Computed values

* B hopping along Si⁰-Si²⁺-O at a Si(001)/SiO2 interface, model B (entry 20: Si-Si 2.36 Å, Si-O-Si 142°): HSE06 (VASP, on relaxed structures, arrangements: 3, mesh: 4, test path: True) reaction energy ΔE for the diffusion step -0.559 eV, migration energy barrier 1.15 eV
* C jump along Si¹⁺→O→Si⁴⁺ (crossing no. 8, θ(Si–O–Si) = 135°) in SiO₂/Si(110) interface structure A strained by -0.1%: PET-MAD (a learned potential) reaction energy ΔE for the diffusion step 2.04 eV, migration energy barrier 2.11 eV